Simulation summary

At the PW91 level, CdMn₂ZnTe₄ (R3m) (under uniaxial strain of +1.6% in the [112̄0] direction, other dimensions fixed) (remark: doubtful) shows a mean electron effective mass of 0.08 m_e.